free-standing rs-MgO(100) (bulk space group Fm-3m, thickness of 8 cation layers) (2×2 cell, with 1 × (3 O replaced by 2 N) on each face per 35 Å² cell) was studied in r²SCAN+rVV10 (remark: not checked against measurements), where its percent change in the distance between cation planes 1 and 2 with respect to the bulk (counting inward from each surface and averaging the two) equals 3.9 %, its percent change in the distance between cation planes 2 and 3 with respect to the bulk (counting inward from each surface and averaging the two) equals 0.5 %, its percent change in the distance between cation planes 3 and 4 with respect to the bulk (counting inward from each surface and averaging the two) equals 0.2 % and its percent change in the distance between cation planes 4 and 5 with respect to the bulk (counting inward from each surface and averaging the two) equals 0.0 %. a free-standing (11-20) film of 10 cation layers cut from wurtzite (P63mc) AlN (bare) was studied in r²SCAN+rVV10 (remark: this method missed its lab check), where its percent change in the distance between cation planes 1 and 2 with respect to the bulk (counting inward from each surface and averaging the two) equals -15.0 %, its percent change in the distance between cation planes 2 and 3 with respect to the bulk (counting inward from each surface and averaging the two) equals 3.9 %, its percent change in the distance between cation planes 3 and 4 with respect to the bulk (counting inward from each surface and averaging the two) equals -1.0 %, its percent change in the distance between cation planes 4 and 5 with respect to the bulk (counting inward from each surface and averaging the two) equals 0.4 % and its percent change in the distance between cation planes 5 and 6 with respect to the bulk (counting inward from each surface and averaging the two) equals -0.2 %. a slab model of the monoclinic Hf0.5Zr0.5O2 (001) surface (P21/c, free-standing, 6 cation layers) (Hf planes alternating with Zr planes, HCl coverage: 1 per 27 Å² cell on each face) was studied in r²SCAN+rVV10 (remark: not checked against measurements; sensitive to the arrangement of H), where its percent change in the distance between cation planes 1 and 2 with respect to the bulk (counting from the side with the higher vacuum level) equals -1.6 %, its percent change in the distance between cation planes 2 and 3 with respect to the bulk (counting from the side with the higher vacuum level) equals -0.4 %, its percent change in the distance between cation planes 3 and 4 with respect to the bulk (counting from the side with the higher vacuum level) equals -0.4 %, its percent change in the distance between cation planes 4 and 5 with respect to the bulk (counting from the side with the higher vacuum level) equals -0.3 % and its percent change in the distance between cation planes 5 and 6 with respect to the bulk (counting from the side with the higher vacuum level) equals -1.4 %. Within r²SCAN+rVV10, the 4-cation-layer rutile (P42/mnm) TiO2(110) slab in vacuum (2×1 cell, with 2 × (O replaced by 2 F) on each face per 38 Å² cell) (remark: not checked against measurements) is found to have a percent change in the distance between cation planes 1 and 2 with respect to the bulk (counting inward from each surface and averaging the two) of 2.3 % and a percent change in the distance between cation planes 2 and 3 with respect to the bulk (counting inward from each surface and averaging the two) of -0.3 %. an isolated Al2O3(100) slab of 6 cation layers built from the θ phase (C2/m) (indices in the a, b, c = 11.8, 2.9, 5.6 Å setting, adsorbate-free) was studied in r²SCAN+rVV10 (remark: this method missed its lab check), where its percent change in the distance between cation planes 1 and 2 with respect to the bulk (counting inward from each surface and averaging the two) equals -0.1 %, its percent change in the distance between cation planes 2 and 3 with respect to the bulk (counting inward from each surface and averaging the two) equals -0.9 % and its percent change in the distance between cation planes 3 and 4 with respect to the bulk (counting inward from each surface and averaging the two) equals 0.0 %. a freestanding (011)-oriented nonpolar Pbcn ZrO2 thin film with a thickness of 5 cation layers (indices in the a, b, c = 5.0, 5.6, 5.2 Å setting, adsorbate-free) was studied in r²SCAN+rVV10 (remark: this method missed its lab check; the Pbcn crystal isn't quite a minimum; it may have no barrier to the lower form; only metastable), where its percent change in the distance between cation planes 1 and 2 with respect to the bulk (counting inward from each surface and averaging the two) equals -7.0 % and its percent change in the distance between cation planes 2 and 3 with respect to the bulk (counting inward from each surface and averaging the two) equals 1.8 %. Within r²SCAN+rVV10, a freestanding HfO2 membrane with (111) faces and 3 cation layers, derived from the polar oIII polymorph (Pca2_1) (c-axis polarization, per 45 Å² cell: 1 extra OH⁻ on the positive side, 1 extra H⁺ on the negative side) (remark: not checked against measurements) is found to have a bulk-referenced out-of-plane strain between cation planes 1 and 2 (labeled from the face with positive bound polarization charge) of 0.5 % and a bulk-referenced out-of-plane strain between cation planes 2 and 3 (labeled from the face with positive bound polarization charge) of -0.6 %. Within r²SCAN+rVV10, a free-standing (100) film of 2 cation layers cut from body-centred tetragonal (P42/mnm) GaN (indices in the a, b, c = 5.5, 5.5, 3.2 Å setting, adsorbate-free) (remark: this method missed its lab check) is found to have a percent change in the distance between cation planes 1 and 2 with respect to the bulk (counting inward from each surface and averaging the two) of -9.6 %. a free-standing α-Ga2O3(11-20) thin film (corundum, R-3c, 6 cation layers) (hkl in the 5.0 × 5.0 × 13.4 Å cell setting, 2 HF/39 Å² adsorbed on each face) was studied in r²SCAN+rVV10 (remark: not checked against measurements), where its percent change in the distance between cation planes 1 and 2 with respect to the bulk (counting inward from each surface and averaging the two) equals 0.4 %, its percent change in the distance between cation planes 2 and 3 with respect to the bulk (counting inward from each surface and averaging the two) equals -0.1 % and its percent change in the distance between cation planes 3 and 4 with respect to the bulk (counting inward from each surface and averaging the two) equals 0.0 %.